{"formula": "Ga3AlN2P2", "sg": "Cm", "xc": "r2SCAN", "calculated min. direct gap [eV]": 0.833}
{"formula": "Li2CaSi", "sg": "P4/mmm", "case": "(110) surface, 7.5 Å film", "xc": "PBE", "remark": "doubtful", "near-Fermi-level density of states (DOS, window half-width ≈ 0.2 eV) [states/eV per atom]": 0.672}
{"formula": "ordered Hf0.5Ti0.5TaSi4", "sg": "Pm", "case": "neutral point defect Ta_Si (site 3 of 8), 24-atom cell, from the pure elements", "xc": "PET-OMat-S (machine-learned potential)", "formation enthalpy [eV]": 1.47}
{"formula": "PtS2", "sg": "P-3m1", "case": "sheet, 3 layers", "xc": "rev-vdW-DF2", "hole effective mass (harmonic mean over directions) [m_0]": 1.088}
{"formula": "TiMo2", "sg": "P21/m", "xc": "EAM (force field)", "lowest zone-center optical phonon frequency (negative if imaginary) [cm^-1]": 108.2}
{"formula": "CdZn2S2Se", "sg": "P3m1", "case": "(11-20) surface, 3.9 Å film", "xc": "PBE+D3(BJ)", "valence band maximum below the vacuum level [eV]": 6.00}
{"formula": "FeMnSSe", "sg": "R3m", "case": "(11-20) facet, 5.2 Å film", "xc": "PBEsol", "mean nearest-neighbour distance [angstrom]": 2.250, "vertical distance between the film's topmost and bottommost nuclei [angstrom]": 3.523, "shortest nearest-neighbor distance [angstrom]": 2.094}
{"formula": "Sb3As", "sg": "R3m", "xc": "AM05", "highest Gamma-point phonon wavenumber of the calculated cell [cm^-1]": 185.8}
{"formula": "ordered In0.25Ga0.75N", "sg": "Cm", "case": "(0 1 0) facet, 4.9 Å film", "xc": "r2SCAN+D3(BJ)", "EA [eV]": 4.41}
{"formula": "PtPb", "sg": "P63/mmc", "case": "(11-20) facet, 8.6 Å film", "xc": "PBEsol", "near-Fermi-level density of states (DOS, window half-width ≈ 0.4 eV) [states/eV per atom]": 0.488}
{"formula": "Cd2MgZn3O6", "sg": "P1", "xc": "r2SCAN", "ΔEf [eV/atom]": -1.68}
{"formula": "cubic Laves phase HfNi2", "case": "point defect Ti_Hf, 1 in 8", "xc": "r2SCAN", "near-Fermi-level density of states (DOS, window half-width ≈ 0.4 eV) [states/eV per atom]": 0.739}
{"formula": "AgCoAl", "sg": "I4mm", "case": "(1 0 0) facet, 4.3 Å film", "xc": "RPBE", "calculated energy gap [eV]": 0.00}
{"formula": "CdInGaS4", "sg": "Ama2", "xc": "LDA", "conduction-band effective mass [m_0]": 0.19}
{"formula": "La5Sn3", "sg": "P63/mcm", "xc": "LDA", "near-Fermi-level density of states (DOS, window half-width ≈ 0.4 eV) [states/eV per atom]": 1.028}
{"formula": "MnP2O6", "sg": "P-31m", "xc": "PBEsol", "largest local spin magnetic moment μ_spin [Bohr magnetons]": 4.430}
{"formula": "ordered Mg0.25Cd0.25Zn0.5O", "sg": "Pm", "xc": "PBE+D3(BJ)", "hole effective mass (harmonic mean over directions) [m_0]": 0.559, "highest Gamma-point phonon wavenumber of the calculated cell [cm^-1]": 551.3}
{"formula": "Ti2Mo2CN", "sg": "I-4m2", "case": "(1 0 0) facet, 6.3 Å film", "xc": "PBEsol", "specific surface energy [J/m2]": 2.22}
{"formula": "SnSi3", "sg": "Pmn21", "case": "(100) surface, 4.0 Å film, hydrogen-capped", "xc": "GLLB-SC", "calculated min. direct gap [eV]": 3.060}
{"formula": "ScGa2AlO6", "sg": "R3", "case": "neutral Ga-on-Al antisite, 40-atom cell", "xc": "PBE", "avg. 1NN radial relaxation around the defect (+ outward, − inward) [angstrom]": 0.062, "displacement d_max of the most displaced host atom [angstrom]": 0.075}
{"formula": "beta-tin Ge", "sg": "I41/amd", "xc": "PBEsol", "near-Fermi-level density of states (DOS, window half-width ≈ 0.4 eV) [states/eV per atom]": 0.398}
{"formula": "MgGeN2", "sg": "P3m1", "case": "under +1.6% of biaxial strain in the (0001) plane (on the ordered crystal's own axes)", "xc": "PBE", "calculated gap between the highest occupied and lowest unoccupied levels [eV]": 0.051}
{"formula": "CoCuAl2", "sg": "Pmn21", "case": "(1 0 0) facet, 4.1 Å film", "xc": "LDA", "work function Φ [eV]": 4.60}
{"formula": "ordered MgSn0.5Si0.5N2", "sg": "I-4", "case": "point defect In_Si, 1 in 4", "xc": "LAK", "calculated maximum bandgap in the neighbourhood of the Fermi energy [eV]": 2.441, "calculated gap between the highest occupied and lowest unoccupied levels [eV]": 0.000}
{"formula": "MnCoPd2", "sg": "Pmmm", "case": "(1 1 0) facet, 6.7 Å film", "xc": "MACE-MPA-0 (machine-learned potential)", "specific surface energy [J/m2]": 1.49}
{"formula": "InN", "sg": "F-43m", "case": "(110) surface, 14.1 Å film", "xc": "revTPSS", "remark": "doubtful: it includes the strain energy of another functional's geometry", "specific surface energy [J/m2]": 1.39}
{"formula": "BaSrRuO4", "sg": "I4mm", "case": "(1 0 0) facet, 7.8 Å film", "xc": "PBEsol", "specific surface energy [J/m2]": 1.04}
{"formula": "ordered BaTe0.25Se0.75", "sg": "Pm-3m", "xc": "PBEsol", "static dielectric constant κ": 15.0}
{"formula": "Fe3Pt", "case": "(111) thin film, about 9 Å thick, with Ni for the outermost Fe", "xc": "PBE", "remark": "doubtful", "degree of spin polarisation around EF [%]": -71.70}
{"formula": "MoReSe4", "sg": "Cm", "xc": "LDA", "remark": "doubtful: it includes the strain energy of another functional's geometry", "ΔEf [eV/atom]": -0.43}
{"formula": "Nb2Rh5Cu2Al5", "sg": "P4mm", "xc": "optB88-vdW", "near-Fermi-level density of states (DOS, window half-width ≈ 0.4 eV) [states/eV per atom]": 0.449}
{"formula": "ordered GaP0.5As0.25Sb0.25", "sg": "R3m", "case": "(11-20) facet, 10.2 Å film", "xc": "PET-OMat-S (machine-learned potential)", "specific surface energy [J/m2]": 0.49}